DFT results

Formula	Symmetry	Functional	Result	observed
NH4Gd(C2O4)2·H2O	P2/c	r2SCAN+rVV10	gadolinium site moment 6.88 μ_B	-
PuYK2Se4	P2/m, No. 10	r2SCAN+rVV10	plutonium site moment 4.82 μ_B	-
iron germanide (FeGe)	I4/mmm, No. 139	r²SCAN	iron site moment 2.55 μ_B; germanium site moment -0.06 μ_B	FeGe (hexagonal, P6/mmm): ordered moment 1.7 μB (for Fe, neutron diffraction)
MnCuCs2Se4	Fddd, No. 70	r2SCAN+rVV10	copper site moment -0.18 μ_B; manganese site moment 2.60 μ_B; selenium site moment -0.09 μ_B	-
MgSc6Y	P-6m2, No. 187	r²SCAN	yttrium site moment 0.28 μ_B; magnesium site moment 0.09 μ_B	-
Y2Pt2Al3	C2/m	r²SCAN	yttrium site moment 0.05 μ_B; platinum site moment 0.05 μ_B	-
PuZnCsSe3	Cmcm, No. 63	r2SCAN+rVV10	plutonium site moment 4.83 μ_B	-
PuAc3O7	Cmcm, No. 63	r2SCAN+U	plutonium site moment 2.79 μ_B	-
MoKF6	Immm, No. 71	r2SCAN+U	molybdenum site moment 0.53 μ_B	-
EuK2Br4	Pbam, No. 55	r2SCAN+rVV10	europium site moment 6.89 μ_B	-
Sc6CrGa2	P-62m	r²SCAN	chromium site moment 3.41 μ_B; gallium site moment 0.09 μ_B	-
PuAgLi2Cl6	R3, No. 146	r²SCAN	plutonium site moment 4.71 μ_B	-
InPtRh2	I-4m2, No. 119	r²SCAN	platinum site moment 0.18 μ_B	-
C14H12MnN6O6	P21/c	r2SCAN+rVV10	manganese site moment 4.22 μ_B	-
AuSc2YN	P4/mmm, No. 123	r²SCAN	yttrium site moment 0.07 μ_B; scandium site moment 0.12 μ_B; gold site moment 0.06 μ_B	-
VRhPt2	P4/mmm	r²SCAN	vanadium site moment 1.38 μ_B; rhodium site moment -0.47 μ_B; platinum site moment -0.17 μ_B	-
Al2Mg2EuN4	Cm, No. 8	r²SCAN	europium site moment 6.76 μ_B	-
Fe21V2B6	Fm-3m, No. 225	r²SCAN	vanadium site moment -1.78 μ_B; boron site moment -0.21 μ_B	-
Mn2UPuO8	Cmmm	r2SCAN+U	manganese site moment 3.70 μ_B; uranium site moment 0.20 μ_B; plutonium site moment 2.93 μ_B	-
CoCaBaF6	P-31c, No. 163	r2SCAN+U	cobalt site moment 2.65 μ_B	-
SnV2Ta	Ama2, No. 40	r²SCAN	tantalum site moment -0.09 μ_B	-
V2NiS4	C2/m, No. 12	r²SCAN	nickel site moment -1.24 μ_B; vanadium site moment 1.57 μ_B	-
C10H30N4NiO6	P-1, No. 2	r2SCAN+rVV10	nickel site moment 1.63 μ_B	-
WNaKBr6	P-31c, No. 163	r2SCAN+U+rVV10	tungsten site moment 1.42 μ_B	-
Pu2TlK3S6	C2/m, No. 12	r2SCAN+rVV10	plutonium site moment 4.08 μ_B	-
NiCuF2	R-3m, No. 166	r2SCAN+U+rVV10	nickel site moment 1.71 μ_B; fluorine site moment 0.11 μ_B	-
V2IrSe6	P-1, No. 2	r2SCAN+rVV10	iridium site moment -0.07 μ_B	-
MnCaBa2O6	C2/c, No. 15	r2SCAN+U	manganese site moment 2.45 μ_B	-
TaYbBa2O6	I4/m, No. 87	r²SCAN	ytterbium site moment 0.94 μ_B	-
PaCe3Sr4N8	R-3m, No. 166	r²SCAN	cerium site moment 0.31 μ_B	-
GaLa4SbO	Cmcm, No. 63	r2SCAN+rVV10	gallium site moment -0.06 μ_B	-
CrMn2Fe6	C2/m	r²SCAN	chromium site moment -2.94 μ_B; manganese site moment 3.26 μ_B	-